First-principles data

SrMoF6 (Fm-3m) by r2SCAN+SOC → density of states within about 0.2 eV of the Fermi energy 0.926 states/eV per atom, largest single-site spin moment (m_max) 1.734 μ_B, largest orbital moment magnitude on any atom 0.313 μ_B
Li2BaGeSTeSe2 (Cm, No. 8) by HSE06 → computed energy gap 2.0 eV
GaBSb2 (P-4m2, No. 115) by PBEsol → elastic constant C44 54.12 GPa, ν_H 0.247, hardness (Vickers, empirical estimate) 6.626 GPa, polycrystalline longitudinal sound velocity 4.701 km/s, shear sound speed (polycrystalline) 2.724 km/s, Debye temperature (elastic) 317.6 K
Fe4Ti3Si (Im-3m), at 15 GPa by HSE06 → computed energy gap 0.0 eV